Computed values

| crystal | space group | theory | remark | result |
|---|---|---|---|---|
| ScPb2TaO6 | I4/m | B1WC | doubtful: it includes the strain energy of another functional's geometry | energy relative to the Fm-3m structure -17.30 meV/atom |
| MgPtAu6 | I4/mmm, #139 | r2SCAN | - | bulk modulus 150 GPa |